Computed values

Q: What does HSE06 on r2SCAN geometries give for an O atom (bonded to 1 In, 1 Ga and 1 Zn; 2.84 Å from the defect) at interstitial H (charge -1; as H on metal; nearest metals Ga at 1.6 Å, Zn at 2.0 Å, In at 2.7 Å, Zn at 3.0 Å and Zn at 3.3 Å) in amorphous In-Ga-Zn oxide (In:Ga:Zn = 4:2:3) (remark: such values missed their lab check; a learned potential made the glass; usually not the lowest form at this charge)?
A: The quadrupole coupling C_Q of ¹⁷O is 6.67 MHz.